{"compound": "bare Ir(111) surface", "system": "surface Ir atom (bonded to 9 Ir, and to C of the adsorbate; 0.2 Å above the adsorbate-free surface's top heavy atom; one of 2 alike) beside intact adsorbed aniline, coverage 0.98 per nm²", "method": "PBEsol ΔSCF on r²SCAN+rVV10 geometries", "remark": "its lab check passed, but had no case like this", "binding energy of the Ir 4f7/2 photoemission line (zero at the Fermi level, calibrated using one measured line) [eV]": 60.42, "binding energy offset of the iridium 4f7/2 photoemission peak from the substrate's own peak [eV]": -0.39}